We ran PBEsol + Landauer transport on S_Ru at the Σ7 (321)[-111] STGB in CsCl-type RuAl (3.0 solute atoms per nm²) (remark: the same calculation in r2SCAN missed its lab check on pure metals' clean boundaries; may not be converged) and found that its specific resistance added to the clean boundary's is 0.57 fΩ m², its specific resistance is 1.64 fΩ m², its mean electron reflection probability is 69.1 % and its Landauer conductance per area is 0.4227 ×10¹⁵ S/m².
When a Sb-for-N substitution in GaN (net spin 1 μB at charge +3 and 2 μB at charge +2) is calculated with DD-r2SCAN (remark: the spin is unsure), the mass-weighted displacement ΔQ between the charge states (+3/+2) is 6.90 amu^½ Å and the largest displacement of an atom between the charge states (+3/+2) is 0.62 Å.
When the etch step (*Ge)2(*GeF)SiF + HF(g) → (*Ge)2SiF2 + *GeHF (HF breaking the Si-Ge dimer bond; Ge in place of three of the site's Si neighbours) on Si(100)-(2×1) slab fully F-capped at the dimers, one F per dimer atom (1.18 nm² cell) is calculated with HSE06-D3(BJ)//r2SCAN+rVV10 (remark: not checked against measurements), the adsorption energy before reaction (negative if bound) is -0.35 eV and the reaction energy (from the separated reactants to the product) is -1.40 eV.
When the gas-phase dissociation InMe(NHMe)⁻ → In(NHMe)⁻ + CH3 is calculated with ωB97M-V//ωB97X-D3(BJ) (remark: not checked against measurements), the dissociation energy at 0 K is 2.32 eV.
We ran r2SCAN+rVV10 on a slab model of the tetragonal HfO2 (101) surface (P42/nmc, free-standing, 3 cation layers) (indexed on a 3.6 × 3.6 × 5.2 Å cell, in-plane lattice relaxed, with areas as cut, bare) (remark: not checked against measurements; the film left that phase as it relaxed, and what it became depends on the search) and found that its mean bond length in cation layer 1 (counted from the surface, mean of both faces) is 2.155 Å and its mean bond length in cation layer 2 (counted from the surface, mean of both faces) is 2.154 Å.
When the O-site Cl dopant in a-InGaZnO4 (at an O site originally bonded to Ga at 1.86 Å, Zn at 1.97 Å, In at 2.21 Å) is calculated with HISS (remark: a learned potential made the glass; not checked against measurements; one site in one model; includes a lasting rearrangement of the glass), the transition level below conduction band (+1/-1) is -0.59 eV.
When the gas-phase dissociation AlCl(NH2)⁺ → AlCl + NH2⁺ is calculated with ωB97M-V//ωB97X-D3(BJ) (remark: not checked against measurements), the dissociation energy at 0 K is 6.24 eV.
We ran rev-vdW-DF2 on the conversion of adsorbed Ti(NH3)F2 to adsorbed Ti(NH2)(HF)F on the N/Ti-terminated TiN(100) surface (remark: this method puts whole depositions too far uphill) and found that its reaction energy (each species adsorbed separately) is 1.37 eV.
When atomic H adsorbed on amorphous SiO2 with 4.1 Si-CH3 per nm² (coverage 0.69 per nm²) is calculated with rev-vdW-DF2//r2SCAN+rVV10 (remark: not checked against measurements; one small patch, and a learned potential made the glass; at best metastable, as a reacted form is lower in r2SCAN+rVV10), the adsorption energy (negative if bound) is -0.08 eV and the adsorption energy (against half a free H2 molecule) is 2.35 eV.
We ran B2GP-PLYP-D3(BJ)//ωB97X-D3(BJ) on the gas-phase dissociative ionization e⁻ + C4F10 → n-C4F9 + F⁺ + 2 e⁻ (parent molecule: decafluorobutane) (remark: this method's mean absolute error is over its lab check's limit) and found that its thermochemical threshold energy at 0 K is 22.54 eV.
We ran r2SCAN+rVV10 on tetrakis(dimethylamido)hafnium adsorbed on a full inhibitor layer of methanethiol (bound by MeSH → CH3S* + ½ H2; 6.3 per nm²) on clean Ru(0001) (1.57 nm² cell) (remark: not checked against measurements) and found that its molecular adsorption energy (negative if bound) is -0.73 eV.
When the gas-phase dissociative electron attachment e⁻ + MoCpCl → MoCl⁻ + Cp is calculated with B2GP-PLYP-D3(BJ)//ωB97X-D3(BJ) (remark: not checked against measurements; a ground state's spin is unsure), the thermochemical threshold energy at 0 K is 3.05 eV.
When tris(cyclopentadienyl)lanthanum adsorbed on amorphous Si3N4 film surface with NH2 and NH site densities of 4.3 and 4.3 nm⁻², respectively (1.16 nm² cell) is calculated with HSE06-D3(BJ)//r2SCAN+rVV10 (remark: not checked against measurements; one patch of a glass that a learned potential made; the slab has a lower form), the molecular adsorption energy (negative if bound) is -1.73 eV.
When an O atom (neighbours Zn at 1.90 Å (which has 4 O), Zn at 2.00 Å (4 O), Zn at 2.00 Å (3 O), In at 2.37 Å (6 O); 3.14 Å from the defect) at interstitial H (charge -1; as H on metal; nearest metals Zn at 1.7 Å, Zn at 1.9 Å, Zn at 2.3 Å, Zn at 2.6 Å and Zn at 3.1 Å) in amorphous In-Zn oxide (In:Zn = 1:5) is calculated with HSE06 ΔSCF on r2SCAN geometries (remark: not checked against measurements; a learned potential made the glass; usually not the lowest form at this charge; without the cell's charged background, about 0.2 eV higher per unit of positive charge), the core-level O 1s binding-energy shift (relative to its element's mean in the defect-free film) is 0.13 eV.
We ran rev-vdW-DF2 on the elementary step Al(C2H5)2F* → Al(C2H5)2* + F* at the Al/Co-terminated (110) surface of CoAl (remark: further bonds break past the saddle) and found that its Al-F distance in the transition state (breaking bond) is 2.81 Å, its magnitude of the transition state's imaginary frequency (rigid slab) is 76 cm-1, its net Bader charge on the adsorbate in the transition state is -0.19 e and its zero-point correction to the forward barrier is -0.04 eV.
When SrAg2Si2 [I4/mmm] is calculated with RPBE + Boltzmann transport (remark: the same calculation in r2SCAN missed its lab check), the electron mean free path at 295 K, as ρλ over the phonon-limited resistivity (along a) is 13.4 nm, the electron mean free path at 295 K, as ρλ over the phonon-limited resistivity (along c) is 15.4 nm, the current-weighted electron mean free path at 295 K (along a) is 14.1 nm and the current-weighted electron mean free path at 295 K (along c) is 15.3 nm.
When a Se-for-O substitution in monoclinic ZrO2 (on the 4e site with 3 Zr + 1 O neighbours at a mean 2.21 Å) is calculated with G0W0 from r2SCAN + r2SCAN relaxation energies (remark: an unsure finite-size correction; the host's gap may be too narrow; not converged with the cell's size; not checked against measurements), the transition level above valence band (+6/+4) is 0.77 eV and the transition level above valence band (+4/+2) is 1.66 eV.
We ran ωB97M-V//ωB97X-D3(BJ) on gaseous SiMe3(dmp) (name: (3-dimethylaminopropyl)trimethylsilane) and found that its change in the cation's energy on relaxing from the neutral's geometry (the cation is rearranged) is -0.95 eV.
We ran r2SCAN-D4//ωB97X-D3(BJ) on gaseous SH (name: sulfanyl radical) (remark: not checked against measurements) and found that its vertical ionization energy is 10.39 eV, its adiabatic ionization energy is 10.37 eV, its vertical electron affinity is 2.20 eV and its anion vertical detachment energy is 2.20 eV.
When the gas-phase oxidative addition IrCl(CO)2 + SiH2Cl2 → Ir(SiH2Cl)Cl2(CO)2 is calculated with ωB97X-D3(BJ), the Hirshfeld charge on the Ir in the first reactant is 0.11 e, the Si-Cl distance (reacting bond in the second reactant) is 2.04 Å, the Si-Cl Mayer bond order (reacting bond in the second reactant) is 1.18 and the Hirshfeld charge on the Si in the second reactant is 0.35 e.
When the reaction GeH3* → GeH2* + H* (decomposition of an adsorbed fragment; the group's H moves to a surface Ge atom that is bonded to its site, and its Ge atom bonds to a surface Ge atom that is bonded to its site) at neighbouring atoms of two dimers in one row (Ge-GeH3 and Ge-H) on clean Ge(001)-(2×1) apart from the reaction site (2.56 nm² cell) is calculated with r2SCAN+rVV10 (remark: a state with two lone dangling bonds may have a lower, spin-polarized form), the length of the new H-Ge bond in the product is 1.55 Å and the length of the new Ge-Ge bond in the product is 2.43 Å.
When the gas-phase reaction Al(EtCp)I2 → Al(EtCp)I + I is calculated with PBE0-D3(BJ) (remark: not checked against measurements), the reaction enthalpy at 298 K is 307.5 kJ/mol and the reaction entropy at 298 K and 1 bar is 139 J/(mol K).
We ran r2SCAN+rVV10 on a surface Al atom (bonded to 6 O; 0.6 Å below the adsorbate-free surface's top heavy atom) beside intact adsorbed AlEt3 on clean α-Al2O3(0001) slab (coverage 0.73 per nm²) (remark: at best metastable, as a reacted form is lower) and found that its shortest bond length Al-O is 1.73 Å and its longest bond length Al-O is 2.24 Å.
When a C atom (bonded to 2 C and O) of intact adsorbed hexafluoroacetylacetone (enol) on O-covered Mo(110) (0.50 ML, threefold sites, 2×1) (coverage 0.89 per nm²) is calculated with r2SCAN on r2SCAN+rVV10 geometries (remark: at best metastable, as a reacted form is lower), the Bader charge of C (ground state) is 0.45 e, the Bader charge of C (with the core hole, counting its charge) is -0.57 e and the adsorbate's gain of Bader electrons with the core hole (which overstates the charge transfer) is 0.69.